Simulation summary

HSE06 on r²SCAN geometries run on low-density a-InGaZnO4 (ρ = 4.75 g/cm³), Zn atom (bonded to 4 O; 2.90 Å from the defect) at interstitial H (charge +1; as a hydroxyl; nearest metals Zn at 2.4 Å, In at 2.5 Å, Zn at 2.8 Å, Zn at 2.9 Å and Ga at 3.2 Å) (remark: such values missed their lab check; a learned potential made the glass; includes a lasting rearrangement of the glass) finished: ⁶⁷Zn NQCC (C_Q) = -20.8 MHz